Computed values

| Compound | Space group | System | Method | Remark | Result | experimental value |
|---|---|---|---|---|---|---|
| Ni3Sn | Pmmn | (111) top surface, current along [10-1], single crystal, fully diffuse surfaces, setting with a < b | r2SCAN + a Boltzmann size-effect model | not checked against measurements; its bulk resistivity comes from a calculation that missed its lab check | square-wire resistivity at 295 K and 5 nm linewidth 27.0 μΩ·cm; square-wire resistivity at 295 K and 10 nm linewidth 17.1 μΩ·cm; square-wire resistivity at 295 K and 20 nm linewidth 12.0 μΩ·cm | - |
| amorphous Ga-Zn-O with Ga:Zn = 1:5 | - | O atom (neighbours Ga at 1.84 Å (which has 4 O), Zn at 1.90 Å (3 O), Zn at 1.93 Å (4 O); 2.49 Å from the defect) at an O vacancy holding one H (charge +1; as H on metal; the missing O was bonded to 1 Ga and 3 Zn; nearest metals Zn at 1.5 Å, Zn at 2.1 Å, Zn at 2.1 Å, Ga at 2.4 Å and Zn at 3.4 Å) | DFT-r2SCAN | such values missed their lab check; a learned potential made the glass | NQCC C_Q for ¹⁷O 4.48 MHz; quadrupolar asymmetry 0.22 | - |
| hydroxylated (-111) surface of monoclinic HfO2, bearing 2.3 terminal and 2.3 bridging OH groups per square nanometre | - | reaction O-SiMe2(NMe2)* + H2O → O-SiMe2(OH)* + HNMe2 (co-reactant's ligand exchange; following O-H* + SiMe2(NMe2)2 → O-SiMe2(NMe2)* + HNMe2; the grafted Si is bonded to one O of the surface), 1.31 nm² slab cell | ωB97M-V//r2SCAN+rVV10 | r2SCAN+rVV10 missed its lab check on barriers; a higher saddle may lie on the way; the barrier may be largely the molecule's release from another site | surface reaction barrier from the adsorbed reactant, E_act 2.70 eV; transition-state energy relative to the separated reactants 1.44 eV; backward barrier from the adsorbed products 2.50 eV | - |
| underdense amorphous InGaZnO4 of density 5.24 g/cm³ | - | Zn atom (neighbours O at 1.95, 1.96, 1.99 and 2.01 Å; nearest metal In at 2.89 Å; 2.93 Å from the defect) at interstitial H (charge +1; as a hydroxyl; nearest metals Ga at 2.4 Å, Zn at 2.5 Å, In at 2.9 Å, Zn at 2.9 Å and Zn at 3.0 Å) | HSE06 on r2SCAN geometries | such values missed their lab check; a learned potential made the glass; includes a lasting rearrangement of the glass | ⁶⁷Zn C_Q 28.4 MHz; quadrupolar asymmetry 0.07 | - |
| Pt (111), bare | - | reaction Ru(PhEt)(Et-chd) → C16H21Ru* + H* (by C-H scission; Ru(PhEt)(Et-chd) = (1-ethyl-1,4-cyclohexadiene)(ethylbenzene)ruthenium), lateral cell area: 1.07 nm² | r2SCAN+rVV10 | not checked against measurements; its electronic state is in doubt | adsorbed-product state energy with respect to the isolated reactants (with annealing of the surface) -3.60 eV | - |
| gas-phase dissociation SnMe2F → SnMe2 + F | - | - | PBE0-D3(BJ)//ωB97X-D3(BJ) | not checked against measurements | bond dissociation energy at 0 K 4.00 eV | - |
| Si-Ge bond breaking by OH⁻(aq) in SiGe modeled as a SiH(GeH3)F-GeH3 cluster | - | 3 additional explicit H₂O, etchant at 1 mol L⁻¹, alternative pathway (associative) rather than the lowest found | r2SCAN-D4/SMD//B3LYP-D4 | this method missed its lab check; rough, as a constrained structure stands in for a saddle; ωB97M-V's barriers for Ge and SiGe are far above those from measured etch rates | ΔG‡ at 25 °C (maximum rise in G from the reactants or any prior minimum) 40.7 kJ/mol | - |
| O⁺ fragment ion production via e⁻ + VOCl2 → VCl2 + O⁺ + 2e⁻ in the gas phase | - | - | ωB97M-V//ωB97X-D3(BJ) | not checked against measurements | minimum energy thermochemically required for the reaction at 0 K 19.25 eV | - |
| tetragonal-phase (P4mm) KNbO3(001) with IrO2-terminated SrIrO3(001) top and bottom contacts shorted together | - | single-domain KO-terminated slab, 17 cation layers thick, cubic perovskite SrIrO3 constrained to the slab's in-plane lattice, abrupt contacts | TASK on r2SCAN+rVV10 geometries | the same calculation in r2SCAN+rVV10 missed its lab check; sensitive to spin; includes any change in the interface's bonding | n-type SBH difference between polarization states (away from minus toward the electrode) 1.00 eV | - |
| 4H-SiC | P63mc | P_Si-B_C pair, lowest-energy configuration for each charge state | DFT-HSE06 | not checked against measurements | CTL (+1/0) referenced to the valence band edge, cell volume changed hydrostatically by -1.5% 0.194 eV; CTL (+1/0) referenced to the valence band edge, cell volume changed hydrostatically by +1.5% 0.188 eV; defect level E(+1/0) − Ev, (001) biaxial strain of -2% 0.214 eV; defect level E(+1/0) − Ev, (001) biaxial strain of +2% 0.025 eV; thermodynamic transition level (+1/0) relative to the valence band maximum, uniaxial stress along [100] giving -1% strain, energetically preferred orientation 0.202 eV; thermodynamic transition level (+1/0) relative to the valence band maximum, uniaxial stress along [100] giving +1% strain, energetically preferred orientation 0.185 eV | - |
| β-Si3N4 | - | directionally averaged | r2SCAN + Boltzmann transport (3- and 4-phonon scattering) | this method missed its lab check; this method makes the pure crystal's conductivity far too high | κph at room temperature for monoisotopic material 216 W/(m K) | - |
| TiC | Fm-3m | chlorine atoms randomly occupying carbon lattice sites, defect-to-lattice-site ratio 12.0:100, corresponding to 24% of the carbon positions | DFT-PBEsol | - | N(EF) 0.39 states/(eV atom) | - |
| reaction Ti(Cp)* → Ti(cyclo[CCHCHCHCH])* + H* on Si-terminated C54-TiSi2(111) | - | - | harmonic transition-state theory on RPBE//rev-vdW-DF2 | the barrier may be too low, as DFT didn't follow the whole path | log10 k_fwd (s⁻¹) at 200 °C -8.7; log10 k_fwd (s⁻¹) at 300 °C -5.1; log10 k_fwd (s⁻¹) at 400 °C -2.5; lg(k_rev/s⁻¹) at 300 °C, site-normalised, unit coverages 1.3 | - |
| AlN(10-10) (clean surface) | - | surface Al atom (bonded to 3 N, and to C of the adsorbate; 0.1 Å above the adsorbate-free surface's top heavy atom) beside intact adsorbed C2H4, adsorbate coverage of 1.08 per nm² | r2SCAN on r2SCAN+rVV10 geometries | - | ground-state Bader charge of Al 2.36 e; QTAIM charge of Al in the presence of the core hole, including the hole's charge 2.54 e | - |
| CH3CHOH(ads) on PhEt/Ru(0001) (PhEt coverage 1.3 nm⁻²) | - | 1.59 nm² cell, PhEt: ethylbenzene | optB88-vdW//rev-vdW-DF2 | the same calculation in rev-vdW-DF2 missed its lab check on clean surfaces | E_form (ref. CH4(g), H2O(g), H2(g)) 1.36 eV | - |
| initially bare wurtzite ZnO(10-10) with 3.0 × 10¹⁴ O cm⁻² replaced by S | - | reaction O(surface) + H2S(g) → S(surface) + H2O(g), lateral cell area of 1.34 nm² | RPBE//r2SCAN+rVV10 | not checked against measurements | mean reaction energy between zero coverage and this coverage -1.09 eV; average reaction energy from 1.5 per nm² to this coverage -1.08 eV | - |
| Ta | Im-3m | (310) surface, unreconstructed (110) vicinal | r2SCAN+rVV10 on rescaled PBEsol geometries | not checked against measurements | surface energy per unit area 3.0 J/m2 | Ta (bcc, Im-3m): mean surface energy 2.9 J/m² (value for 0 K) |
| amorphous In-Zn-O with In:Zn = 1:2 | - | O atom (bonded to 1 In and 3 Zn; 3.67 Å from the defect) at an O vacancy (charge +2; the missing O was bonded to 3 In and 2 Zn; nearest metals Zn at 2.2 Å, In at 2.4 Å, In at 2.4 Å, Zn at 2.4 Å and In at 2.6 Å) | DFT-r2SCAN | not checked against measurements; a learned potential made the glass; without the cell's charged background, about 0.2 eV higher per unit of positive charge; with the core hole its sign may differ | initial-state O 1s core-level binding energy shift relative to the O average in the defect-free film -0.04 eV; initial-state O 1s core-level binding energy shift relative to the same atom in the defect-free structure 0.12 eV | - |
| amorphous form of In2O3 | - | In atom (bonded to 5 O at 2.08 to 2.23 Å), defect-free quenched configuration #3 | DFT-r2SCAN | such values missed their lab check, which had only other elements; a learned potential made the glass | ¹¹⁵In NQCC (C_Q) -147 MHz; quadrupolar asymmetry 0.68 | - |
| MFM capacitor at V = 0 (film: Pca21 ZrO2 (001), both electrodes: Ti (0001)) | - | t = 8 cation layers, hcp Ti strained to film, monodomain, abrupt interfaces, P = 0 for cubic fluorite | PBEsol with a finer k-mesh on r2SCAN+rVV10 geometries | the same calculation in HSE06 missed its lab check; the film became distorted at an interface | electron Schottky barrier height with polarization pointing away from the interface 0.56 eV; electron barrier height for polarization directed toward the interface 0.51 eV; hole injection barrier at the electrode from which the polarization points away 3.27 eV; p-type Schottky barrier with polarisation pointing towards the interface 3.32 eV | - |
| the aqueous cleavage of the Si-C bond of Si(NH2)3-CH2SiH3 (a cluster model of SiCN) by acid hydrolysis with H3O⁺ | - | 3 further explicit waters, etchant at 1 mol/L, associative path | r2SCAN-D4/SMD//B3LYP-D4 | this method missed its lab check; the change with temperature is unreliable; probably overstates the barrier, as another protonated group would leave first | base-10 logarithm of the per-bond Eyring rate in s⁻¹ at 80 °C and an etchant concentration of 1 mol L⁻¹ -6.0; base-10 logarithm of the per-bond Eyring rate in s⁻¹ at 160 °C and an etchant concentration of 1 mol L⁻¹ -2.5 | - |
| GaAl7N8 | Cm | interstitial Fe, an ordered alloy, with the pure elements as reservoirs | rev-vdW-DF2 with HSE06 band edges | a lower state may be missing; not checked against measurements | defect formation enthalpy with the Fermi energy at midgap 5.97 eV; most stable charge state with the Fermi level at midgap 2 e | - |
| reaction OH* → H* + O* on Al-terminated RuAl(100) precovered with 20.5 O per nm² | - | simulation cell of 1.07 nm² in the surface plane | rev-vdW-DF2 | this method missed its lab check on clean surfaces' barriers; the surface itself rearranges; an adsorbed state may be short-lived; the layer has a lower arrangement that the search missed; the barrier may be too high, as the path starts above the reactants' lowest state; the saddle has no imaginary mode on a rigid slab; may include a further rebuilding of the surface | reverse activation energy relative to the separately adsorbed products 2.16 eV | - |
| CH2 adsorbed on Si(111), with one H on each top Si atom | - | coverage 0.87 per nm², reacted: CH3 (with H from the surface, on Si) | RPBE-D3//r2SCAN+rVV10 | not checked against measurements | reactive adsorption energy relative to the gas-phase molecule (negative = exothermic) -4.78 eV | - |
| gas-phase dissociative electron attachment e⁻ + ZnEt2(NHMe2) → ZnEt(NHMe2)⁻ (as loosely held pieces) + C2H5 | - | - | B2GP-PLYP-D3(BJ)//ωB97X-D3(BJ) | not checked against measurements | minimum energy thermochemically required for the reaction at 0 K 2.24 eV | - |
| hydroxylated (010) face of beta-Ga2O3, bearing 5.8 terminal and 5.8 bridging OH per square nanometer, onto which 0.7 HCl per square nanometer have been adsorbed | - | lateral cell area of 1.37 nm² | r2SCAN+rVV10 | - | E_VBM − E_vac for the upper half of the slab -7.20 eV; E_CBM − E_vac for the slab's top half -3.70 eV | - |
| monoclinic (P21/c) ZrO2 with La on 3.12% of cation sites and F on 1.56% of anion sites | - | zero external stress, random alloy modelled by one Zr31LaO63F SQS | DFT (LDA) | not checked against measurements | mean electronic dielectric constant 5.25 | - |
| gas-phase dissociation SiH2(OEt)2⁺ → SiH2(OEt)⁺ + OEt | - | - | ωB97M-V//ωB97X-D3(BJ) | not checked against measurements; a structure keeps a stray imaginary mode | ΔE_diss(0 K) 2.15 eV | - |
| In-Ga-Zn oxide (amorphous, 4:2:3 metal atomic ratio) | - | In atom (neighbours O at 2.06, 2.09, 2.09 and 2.13 Å; nearest metal Zn at 3.20 Å; 2.48 Å from the defect) at an O vacancy (charge +2; the missing O was bonded to 1 In, 1 Ga and 1 Zn; nearest metals Zn at 2.1 Å, Ga at 2.4 Å, In at 2.5 Å, In at 3.0 Å and Zn at 3.0 Å) | LAK ΔSCF on r2SCAN geometries | not checked against measurements; a learned potential made the glass; without the cell's charged background, about 0.2 eV higher per unit of positive charge | ΔBE(In 3d) relative to the In mean in the defect-free film 0.55 eV | - |
| Mo(110) with 3.6×10¹⁴ Cl/cm² on its terrace | - | etch step *MoO2Cl + *Cl → MoO2Cl2(g) (the Mo is an adatom, and takes Cl from the terrace), lateral cell area of 1.12 nm² | transition-state theory on r2SCAN+rVV10 | not checked against measurements; the products lie above the transition state | log10 of the first-order rate constant k (s⁻¹) for crossing the barrier at 25 °C 1.5; log10 of the first-order rate constant k (s⁻¹) for crossing the barrier at 250 °C 6.3; log10 of the first-order rate constant k (s⁻¹) for crossing the barrier at 600 °C 8.8 | - |
| zircon-type HfSiO4 | - | point defect B_Si, charge 0, spin 1/2, about Cs symmetry, nucleus: Hf with 8 O at 2.06 to 2.30 Å, 2.3 Å from the atom with the most spin | r2SCAN on HSE06 geometries | the isotropic part lacks core polarization | ¹⁷⁷Hf isotropic hyperfine parameter a_iso -10.9 MHz; axial hyperfine constant b of hafnium-177 with A∥ = a + 2b -0.68 MHz | - |
| amorphous SiO2 with 4.1 OH per nm² | - | band of the Si-O stretch of O bonded to Hf and Si (mixed with the Si-O stretch of OH bonded to Si; motion of the slab's own bonds; the higher in wavenumber of 2 such; one mode per cell) at the reacting site after the step O-H* + O-Hf(C5H5)(NMe2)2* → (O)2Hf(C5H5)(NMe2)* + HNMe2 (earlier: HfCp(NMe2)3 binds at O-H and loses NMe2 as HNMe2), 1.5 nm² cell | DFT-PBEsol | one small patch, and a learned potential made the glass; the product may have lower forms | average length of the stretching bonds 1.629 Å | - |